Simulation summary

formula & symmetry & method & result \\
\hline
P$_2$Zr & Pnma & r²SCAN & elastic constant (C44) 54.2 GPa; elastic constant (C55) 93.1 GPa; elastic constant (C66) 109 GPa \\
Ca2Ni4SbAs3 & P-4m2 & r²SCAN & elastic constant (C11) 141 GPa; elastic constant (C12) 78.0 GPa; elastic constant (C13) 86.7 GPa; elastic constant (C33) 160 GPa; elastic constant (C44) 37.5 GPa; elastic constant (C66) 36.2 GPa \\